DFT results

* Cr3Si-type Mo<sub>3</sub>Pt: DFT (LDA) mean density of states in a window of roughly ±0.4 eV centred on E<sub>F</sub> 0.985 states/eV per atom
* Cu2ZnTiS4 (No. 121): DFT-PBEsol lowest optical-branch frequency at the BZ center (negative for an imaginary mode) 69.77 cm^-1
* Be5Zr (P6/mmm): DFT-r2SCAN volume 10.4 Å3/atom
* PdRuF<sub>6</sub> (#148), -0.5% biaxial strain parallel to (0001): DFT-r2SCAN lowest optical-branch frequency at the BZ center (negative for an imaginary mode) -849.6 cm^-1